Task: estimate the r²SCAN result for a neutral Ti vacancy (14-fold site) in Ti6Al2P in P-62m (54-atom cell) (remark: doubtful: the result may have an error that comes from the set-up or the analysis).
Answer: mean outward relaxation of the nearest neighbours around the defect -0.123 Å

Task: estimate the r²SCAN result for the neutral nitrogen vacancy (V_N) (site 2 of 5) in ScIn4N5 in Cm (30-atom simulation cell).
Answer: mean outward relaxation of the nearest neighbours around the defect -0.059 Å and displacement d_max of the most displaced host atom 0.137 Å

Task: estimate the PBEsol result for a neutral O vacancy (site 1 of 3) in Ba3LaTi4O12 in P4/mmm (40-atom cell).
Answer: mean outward relaxation of the nearest neighbours around the defect 0.090 Å and displacement d_max of the most displaced host atom 0.090 Å

Q: What does r²SCAN give for a neutral Ga vacancy (site 1 of 6) in Ga6P3As2Sb in Cm (36-atom cell)?
A: The mean outward relaxation of the nearest neighbours around the defect is -0.115 Å and the displacement d_max of the most displaced host atom is 0.259 Å.

Q: What does r²SCAN give for the neutral oxygen vacancy (V_O) (next to 3 Sc) in Y2LuScO6 in P-6m2 (30-atom simulation cell)?
A: The mean outward relaxation of the nearest neighbours around the defect is 0.068 Å and the displacement d_max of the most displaced host atom is 0.068 Å.

Q: What does rev-vdW-DF2 give for the neutral molybdenum vacancy (V_Mo) in TiMoS3Se in R3m (24-atom simulation cell)?
A: The mean outward relaxation of the nearest neighbours around the defect is 0.023 Å and the displacement d_max of the most displaced host atom is 0.387 Å.

Q: What does r²SCAN give for the neutral oxygen vacancy (Vac_O) (site 5 of 8) in MgV4O8 in Pm (26-atom simulation cell)?
A: The mean outward relaxation of the nearest neighbours around the defect is 0.067 Å and the displacement d_max of the most displaced host atom is 0.187 Å.

Q: What does r²SCAN+D3(BJ) give for a neutral Zr vacancy (next to 6 Te) in Zr3Se2Te4 in P-3m1 (36-atom cell)?
A: The mean outward relaxation of the nearest neighbours around the defect is -0.032 Å and the displacement d_max of the most displaced host atom is 0.084 Å.